Calculated properties

Crystal  Case  Method  Remark  ΔE_seg vs. mid-slab site (< 0 if segregation is favored) [eV per Al]
freestanding ZrO2 membrane with (001) faces and 6 cation layers, derived from the monoclinic P21/c polymorph  2×1 cell with bare faces: 2 Al substituted for Zr, 1 V_O, 54 Å² cell, dopant layer = 2nd cation layer from the surface  r2SCAN on r2SCAN+rVV10 geometries  the same calculation in r2SCAN+rVV10 missed its lab check; the doped film is only metastable with the dopants in the middle  -0.385
freestanding HfO2 membrane with (-111) faces and 6 cation layers, derived from the monoclinic P21/c polymorph  with 2 H2O taken up on each face, doped with 1 Al for Hf and 1 interstitial H per 44 Å² cell, dopants in the second cation layer  r2SCAN on r2SCAN+rVV10 geometries  the same calculation in r2SCAN+rVV10 missed its lab check  -0.092
a free-standing (10-10) film of 6 cation layers cut from wurtzite (P63mc) GaN  2×1 cell, bare, doped with 1 Al for Ga per 33 Å² cell, dopants in the second cation layer  LDA on r2SCAN+rVV10 geometries  the same calculation in r2SCAN+rVV10 missed its lab check  0.000
β-Ga2O3(100) slab in vacuum (6 cation layers, bulk space group C2/m)  2×1 surface cell of 35 Å² with 1 Al on Ga sites in the second cation layer from the surface, unterminated, Miller indices referred to a 12.2 × 3.0 × 5.8 Å cell  PBEsol on r2SCAN+rVV10 geometries  the same calculation in r2SCAN+rVV10 missed its lab check  0.126